Calculated properties

Pca2_1 ZrO2 (111) slab in vacuum (5 cation layers), polar axis along c, under +3% biaxial strain, clean surfaces / r²SCAN+rVV10 (remark: not checked against measurements) / effective co-ordination number of cation layer 1, counting inwards from the face with positive bound polarisation charge 5.4 / effective co-ordination number of cation layer 2, counting inwards from the face with positive bound polarisation charge 6.3 / effective co-ordination number of cation layer 3, counting inwards from the face with positive bound polarisation charge 6.3 / effective co-ordination number of cation layer 4, counting inwards from the face with positive bound polarisation charge 6.4 / effective co-ordination number of cation layer 5, counting inwards from the face with positive bound polarisation charge 5.4
free-standing HfO2 slab (parent phase: monoclinic P21/c, orientation: (010), cation layers: 6), ε∥ = -3% (biaxial), no surface passivation / r²SCAN+rVV10 (remark: not checked against measurements) / ECoN in cation layer 1 from the surface (mean of both sides) 5.2 / ECoN in cation layer 2 from the surface (mean of both sides) 6.4 / ECoN in cation layer 3 from the surface (mean of both sides) 6.6
Pca2_1 Hf0.5Zr0.5O2 (111) slab in vacuum (8 cation layers), polar axis: c, ordering: alternate Hf and Zr planes, adsorbates: none / r²SCAN+rVV10 (remark: not checked against measurements) / effective co-ordination number of cation layer 1, counting inwards from the face with positive bound polarisation charge 5.6 / effective co-ordination number of cation layer 2, counting inwards from the face with positive bound polarisation charge 6.6 / effective co-ordination number of cation layer 3, counting inwards from the face with positive bound polarisation charge 6.6 / effective co-ordination number of cation layer 4, counting inwards from the face with positive bound polarisation charge 6.6 / effective co-ordination number of cation layer 5, counting inwards from the face with positive bound polarisation charge 6.6 / effective co-ordination number of cation layer 6, counting inwards from the face with positive bound polarisation charge 6.6